AlB₂N₂P [No. 119], uniaxially strained by -2.4% along [100] by PET-MAD-S 1.6 (machine-learned potential) -> elastic strain energy 6.580 meV/atom, uniaxial tensile stress (negative in compression) -9.424 GPa